DFT results

amorphous Ga-Zn oxide (Ga:Zn = 1:5), O atom (neighbours Zn at 1.96 Å (which has 4 O), Zn at 1.99 Å (3 O), Zn at 2.06 Å (4 O), Zn at 2.10 Å (5 O); 2.49 Å from the defect) at an O vacancy (charge 0; the missing O was bonded to 1 Ga and 2 Zn; nearest metals Zn at 1.6 Å, Zn at 1.6 Å, Ga at 1.6 Å, Zn at 3.2 Å and Zn at 3.4 Å), 1 eV broadening, energy scale calibrated to ZnO's measured peak
functional: LAK with a full core hole on r2SCAN geometries
remark: such values missed their lab check; a learned potential made the glass
onset of the O K-edge absorption (where the cross-section reaches 0.25 Mb): 530.94 eV
centroid of the O K-edge absorption (over 528 to 548 eV): 538.58 eV
peak energy of the O K-edge absorption (1st of 3 peaks): 534.1 eV
peak energy of the O K-edge absorption (2nd of 3 peaks): 540.2 eV
peak energy of the O K-edge absorption (3rd of 3 peaks): 542.9 eV

gas-phase dissociative electron attachment e⁻ + MoO2(NH2)(iPr-amd) → MoO2(iPr-amd)⁻ + NH2, iPr-amd: N,N'-diisopropylacetamidinato
functional: B2GP-PLYP-D3(BJ)//ωB97X-D3(BJ)
remark: not checked against measurements
thermochemical threshold energy at 0 K: 1.96 eV